First-principles data

compound, symmetry, functional, result
tetragonal Mg3MnPd12, P4/mmm, r2SCAN, plasma frequency 4.93 eV; rms Fermi velocity 3.93 ×10⁵ m/s; resistivity times mean free path 9.95 ×10⁻¹⁶ Ω m²; lowest plasma frequency 4.62 eV; highest plasma frequency 5.08 eV; resistivity times mean free path along best axis 9.53 ×10⁻¹⁶ Ω m²
CeOF, R-3m, r2SCAN+U, magnetic moment 0.33 μB/atom
TiCuSn, P63/mmc, r2SCAN, "electrons per atom (filled shells, Ti 3d) 3.0; band centre from the Fermi level (filled shells, Ti 3d) -1.71 eV; electrons per atom (filled shells, Cu 3d) 9.7; band centre from the Fermi level (filled shells, Cu 3d) -3.75 eV; electrons per atom (filled shells, Sn 5s) 1.4; band centre from the Fermi level (filled shells, Sn 5s) -8.56 eV"
triclinic Ga2S3SeZn, P1, r2SCAN, hole mass (at 20° from c) 0.33 m_e; hole mass (at 21° from the normal to the bc plane) 2.4 m_e; hole mass (at 25° from [1−10]) 2.7 m_e